Calculated properties

rhombohedral Hf6NbN7 [R3m, rhombohedral]
functional: DFT (r2SCAN)
magnetic moment: 0.00 μB/atom

trigonal Fr2CsH3 [P-3m1, trigonal]
functional: DFT (r2SCAN)
magnetic moment: 0.00 μB/atom